Computed values

crystal & space group & system & functional & W-site substitutional solution enthalpy of Au [eV] & heat of solution of gold on the tungsten sublattice at the solubility limit [eV] & relaxation volume of Au on the W site [Å³] & Eb(Au_W–vacancy) [eV] \\
\hline
cubic W & Im-3m & dilute Au impurity & r2SCAN & 2.18 & 2.18 & 1.5 & 0.89 \\